First-principles data

HSE06 + transition-state theory with r²SCAN prefactors predicts that H interstitial in amorphous In-W-O (In:W = 5:1) (site average) (remark: a learned potential made the glass; not checked against measurements; in r2SCAN it would probably ionise first at some sites) has a log10(k/s⁻¹) of the lowest-barrier metal-to-metal H hop at 100 °C, q = -1 of 4.1, a log10(k/s⁻¹) of the lowest-barrier metal-to-metal H hop at 250 °C, q = -1 of 6.6 and a log10(k/s⁻¹) of the lowest-barrier metal-to-metal H hop at 400 °C, q = -1 of 8.0.
HISS + transition-state theory with r²SCAN prefactors gives oxygen vacancy (V_O) in amorphous gallium zinc oxide with Ga:Zn = 5:1 (site average) (remark: a learned potential made the glass; not checked against measurements; leaves out hops that are too fast for the theory, which lowers the mean) a log10 vacancy hopping rate [s⁻¹], lowest-E<sub>a</sub> jump, charge +2, 100 °C of 2.7, a log10 vacancy hopping rate [s⁻¹], lowest-E<sub>a</sub> jump, charge +2, 250 °C of 5.7 and a log10 vacancy hopping rate [s⁻¹], lowest-E<sub>a</sub> jump, charge +2, 400 °C of 7.4.
HSE06 (relaxed in HSE06) + transition-state theory with r²SCAN prefactors predicts that an interstitial N<sub>2</sub> molecule in a-InGaZnO of composition In:Ga:Zn = 3:2:1 (averaged over sites lining the voids) (remark: a learned potential made the glass; not checked against measurements; a lower hop is often missed; one hop doesn't show how mobile it is) has a common logarithm of the N<sub>2</sub> jump rate over the lowest barrier, per second, 100 °C, charge state 0 of -9.6, a common logarithm of the N<sub>2</sub> jump rate over the lowest barrier, per second, 250 °C, charge state 0 of -3.4 and a common logarithm of the N<sub>2</sub> jump rate over the lowest barrier, per second, 400 °C, charge state 0 of 0.1.
HSE06 + transition-state theory with r²SCAN prefactors predicts that H interstitial in amorphous In-Nb-O (In:Nb = 5:1) (site average) (remark: a learned potential made the glass; not checked against measurements; only 4 of 12 sites gave a value; in r2SCAN it would probably ionise first at some sites) has a log10(rate/s⁻¹) at T = 100 °C, hydroxyl formation from H bound to metal, lowest-barrier hop, defect charge -1 of 1.5, a log10(rate/s⁻¹) at T = 250 °C, hydroxyl formation from H bound to metal, lowest-barrier hop, defect charge -1 of 4.9 and a log10(rate/s⁻¹) at T = 400 °C, hydroxyl formation from H bound to metal, lowest-barrier hop, defect charge -1 of 6.8.
DD-PBE0 + transition-state theory with r²SCAN prefactors predicts that substitutional F on the O site in amorphous In-Zn-O (In:Zn = 1:3) (site average) (remark: a learned potential made the glass; not checked against measurements; a lower hop is often missed; one hop doesn't show how mobile it is) has a log10 of the lowest-barrier hop rate per second, charge +1, F moving to another site, at 100 °C of -9.2, a log10 of the lowest-barrier hop rate per second, charge +1, F moving to another site, at 250 °C of -2.9 and a log10 of the lowest-barrier hop rate per second, charge +1, F moving to another site, at 400 °C of 0.6.
HSE06 + transition-state theory with r²SCAN prefactors gives H interstitial in amorphous Ga-Zn-O (Ga:Zn = 2:1) (site average) (remark: a learned potential made the glass; not checked against measurements) a log10(k/s⁻¹) of the lowest-barrier metal-to-metal H hop at 100 °C, q = -1 of 1.9.
HSE06 (relaxed in HSE06) + transition-state theory with r²SCAN prefactors predicts that two H at a single O vacancy site in amorphous In Ga Zn oxide with In, Ga and Zn in the atomic ratio 4:2:3 (site average) (remark: a learned potential made the glass; not checked against measurements; in r2SCAN it would probably ionise first at some sites; leaves out hops that are too fast for the theory, which lowers the mean) has a log10(k/s⁻¹) of the lowest-barrier metal-to-metal H hop at 400 °C, q = 0 of 7.8.
HSE06 + transition-state theory with r²SCAN prefactors predicts that F on O's site in amorphous In-Ga-Zn oxide (In:Ga:Zn = 1:3:6) (mean over sites) (remark: a learned potential made the glass; not checked against measurements; a lower hop is often missed; one hop doesn't show how mobile it is) has a log10 of the lowest-barrier hop rate per second, charge +1, F moving to another site, at 100 °C of -5.6, a log10 of the lowest-barrier hop rate per second, charge +1, F moving to another site, at 250 °C of -0.3 and a log10 of the lowest-barrier hop rate per second, charge +1, F moving to another site, at 400 °C of 2.6.